crystal & symmetry & method & DMFT refractive index n in the long-wavelength limit \\
\hline
MgFeGaO4 & Imma & PBEsol+DMFT at 600 K with no U on the anions, paramagnetic, at long wavelengths & 1.902 \\
NiTeO4 & P21/c & r2SCAN+DMFT at 600 K with no U on the anions, paramagnetic, at long wavelengths & 2.21 \\